PBEsol ΔSCF on r2SCAN geometries gives the complex formed by scandium at the aluminum position and zirconium at the aluminum position in aluminium nitride (charge +1, atom: Sc with 5 N at 2.02 to 2.80 Å, part of the defect) (remark: such values missed their lab check, which had only other elements) a Sc 2p core-level binding energy shift relative to substitutional Sc on the Al site in charge state 0 of 0.48 eV.

r2SCAN ΔSCF gives the complex formed by chlorine at the carbon position and scandium at the silicon position in 4H-carborundum (4H polytype, charge +2, on the C site with 4 Si at 1.89 Å and the Si site with 4 C at 1.88 to 1.89 Å, atom: Sc with 4 C at 2.06 to 2.33 Å, 1 Cl at 2.49 Å and 3 Si at 2.66 to 2.67 Å, part of the defect) (remark: such values missed their lab check, which had only other elements) a Sc 2p core-level binding energy shift relative to substitutional Sc on the Si site in charge state -1 of 1.05 eV, an initial-state contribution to the Sc 2p core-level shift relative to substitutional Sc on the Si site in charge state -1 of 1.09 eV and a final-state contribution to the Sc 2p core-level shift relative to Sc on the Si site in charge state -1 of -0.04 eV.